* V2B3 [Cmcm], (131) surface: the study of adsorption in HSE06 (starting from r²SCAN's structures) H adsorption energy (HSE06) -0.694 eV, HSE06 adsorption energy of CO -1.37 eV, HSE06 adsorption energy difference E_ads(H) − E_ads(CO) 0.68 eV
* CaTh3As4(100) surface [Pm-3m]: the study of adsorption in HSE06 (starting from r²SCAN's structures) H adsorption energy (HSE06) 0.25 eV, N adsorption energy (HSE06) -0.16 eV, E_ads(H) − E_ads(N) (HSE06) 0.413 eV
* ThCu2P2 [P-3m1], (0001) surface: the study of adsorption in HSE06 (starting from r²SCAN's structures) (remark: at this coverage) H adsorption energy (HSE06) 0.81 eV
* PdCu6(10-17) surface [R-3m]: the study of adsorption in HSE06 (starting from r²SCAN's structures) H adsorption energy (HSE06) -0.32 eV, HSE06 adsorption energy of CO -1.197 eV, HSE06 adsorption energy difference E_ads(H) − E_ads(CO) 0.88 eV